- CS$_2$ [P4$_2$/mnm, No. 136], (001) in-plane biaxial strain of +2.25%: rVV10 (remark: doubtful) electron band mass 1.04 m0